First-principles data

G0W0+BSE gives Cs2TlPO4 in #44 a binding energy of the lowest direct exciton of 0.960 eV, an energy of the lowest bright exciton of 4.566 eV, an onset of strong absorption (10 per μm) of 4.432 eV, a reflectance at 589 nm of 9.046 % and a refractive index at 589 nm of 1.860. PBEsol+DMFT predicts that Y3Pt2Ni3 in #189 (on the lattice of Y3Pt2Au3) has a largest lasting moment of a d shell in the paramagnet of 0.263 μB, a largest instantaneous moment of a d shell of 1.010 μB and a mass enhancement of the quasiparticles of 1.600.